Formula & Space group & Case & Theory & Result & measured \\
\hline
LiAgP2S6 & C2 & -1% biaxial strain in the (010) plane & DFT (PBEsol) & lattice constant a 10.97 Å; unit-cell edge length b 6.898 Å; cell length c 6.540 Å; mass per unit volume 3.063 g/cc; ⟨dNN⟩ 2.145 Å; d_min(Ag–first shell) 2.584 Å & - \\
indium mononitride & - & - & r2SCAN meta-GGA & lattice constant a 3.551 Å; cell length c 5.729 Å; mass per unit volume 6.839 g/cc; ⟨dNN⟩ 2.164 Å & a = 3.53, c = 5.69 Å, density 6810 kg/m³, or 6.81 g/cm³ (wurtzite, 300 K) \\